First-principles data

| formula | functional | remark | reaction threshold energy from thermochemistry at 0 K [eV] |
|---|---|---|---|
| the gas-phase dissociative electron attachment e⁻ + SbOBr2 → SbOBr + Br⁻ | r2SCAN-D4//ωB97X-D3(BJ) | not checked against measurements | -1.94 |
| I⁺ fragment ion production via e⁻ + LaI$_2$ → LaI + I⁺ + 2e⁻ in the gas phase | CCSD(T)//ωB97X-D3(BJ) | not checked against measurements; includes a large, rough spin-orbit shift; a ground state's spin is unsure | 13.94 |
| dissociative electron attachment to gas-phase GaCl(OH)$_2$ forming OH⁻ and GaCl(OH) | PBE0-D3(BJ)//ωB97X-D3(BJ) | not checked against measurements | 2.54 |
| gas-phase dissociative ionization e⁻ + ZnEt2 → ZnEt + C2H5⁺ + 2 e⁻ | PBE0-D3(BJ)//ωB97X-D3(BJ) | not checked against measurements | 10.82 |
| F⁺ fragment ion production via e⁻ + Si(SiH$_3$)F$_2$ → Si(SiH$_3$)F + F⁺ + 2e⁻ in the gas phase | CCSD(T)//ωB97X-D3(BJ) | not checked against measurements | 22.71 |
| gas-phase dissociative electron attachment e⁻ + SnH3(SMe) → SnH3 + SMe⁻ | CCSD(T)//ωB97X-D3(BJ) | not checked against measurements | 1.11 |
| dissociative electron attachment to gas-phase SiF(NH$_2$) forming NH$_2$⁻ and SiF | CCSD(T)//ωB97X-D3(BJ) | not checked against measurements | 3.90 |
| gas-phase dissociative electron attachment e⁻ + SnH3(NHMe) → SnH3⁻ + NHMe | PBE0-D3(BJ)//ωB97X-D3(BJ) | not checked against measurements | 0.84 |
| the gas-phase dissociative ionization e⁻ + SnCl3(NHMe) → SnCl2(NHMe)⁺ + Cl + 2 e⁻ | B2GP-PLYP-D3(BJ)//ωB97X-D3(BJ) | not checked against measurements | 11.32 |
| Rh(NO)⁻ + CO channel of dissociative attachment to Rh(CO)(NO) in the gas phase | ωB97M-V//ωB97X-D3(BJ) | not checked against measurements | 0.92 |
| gas-phase dissociative ionization e⁻ + SnMe(NMe2)3 → SnMe(NMe2)2⁺ + NMe2 + 2 e⁻ | r2SCAN-D4//ωB97X-D3(BJ) | not checked against measurements | 8.30 |
| H⁺ fragment ion production via e⁻ + BeH$_2$ → BeH + H⁺ + 2e⁻ in the gas phase | PBE0-D3(BJ)//ωB97X-D3(BJ) | not checked against measurements | 17.40 |
| the gas-phase dissociative electron attachment e⁻ + MoOCl(OH) → MoO(OH) + Cl⁻ | B2GP-PLYP-D3(BJ)//ωB97X-D3(BJ) | not checked against measurements | 0.84 |
| gas-phase dissociative electron attachment e⁻ + AsH2Et → AsHEt⁻ + H | CCSD(T)//ωB97X-D3(BJ) | not checked against measurements | 2.07 |
| the gas-phase dissociative electron attachment e⁻ + ZnEt(NMe2) → ZnEt⁻ + NMe2 | CCSD(T)//ωB97X-D3(BJ) | not checked against measurements | 2.31 |
| gas-phase DI channel e⁻ + SiOClBr → 2e⁻ + SiClBr⁺ + O | PBE0-D3(BJ)//ωB97X-D3(BJ) | not checked against measurements | 14.60 |
| gas-phase dipolar dissociation e⁻ + CoCl(CO)$_2$ → CoCl(CO)⁻ + CO⁺ + e⁻ | B2GP-PLYP-D3(BJ)//ωB97X-D3(BJ) | not checked against measurements | 13.71 |
| ionizing electron–SnH$_2$(PH$_3$) collision producing SnH$_2$ + PH$_3$⁺ + 2e in the gas phase | r2SCAN-D4//ωB97X-D3(BJ) | not checked against measurements | 10.41 |
| gas-phase dissociative ionization e⁻ + WO2(OMe)2 → WO2(OMe) + OCH3⁺ (rearranged) + 2 e⁻ | ωB97M-V//ωB97X-D3(BJ) | not checked against measurements | 11.71 |
| gas-phase dissociative ionization e⁻ + YCl2(SMe) → YCl2⁺ + SMe + 2 e⁻ | B2GP-PLYP-D3(BJ)//ωB97X-D3(BJ) | not checked against measurements | 10.35 |
| dissociative electron attachment to gas-phase BH(OH) forming OH⁻ and BH | CCSD(T)//ωB97X-D3(BJ) | not checked against measurements | 3.66 |
| Cl⁺ fragment ion production via e⁻ + ZnCl$_2$(NH$_3$) → ZnCl(NH$_3$) + Cl⁺ + 2e⁻ in the gas phase | ωB97M-V//ωB97X-D3(BJ) | not checked against measurements | 17.65 |
| gas-phase dissociative electron attachment e⁻ + Si(NHMe) → Si + NHMe⁻ | CCSD(T)//ωB97X-D3(BJ) | not checked against measurements | 3.72 |
| OsS$_2$ + S⁻ channel of DEA to gaseous OsS$_3$ | CCSD(T)//ωB97X-D3(BJ) | not checked against measurements; some of this molecule's thresholds have a large triples correction | 2.89 |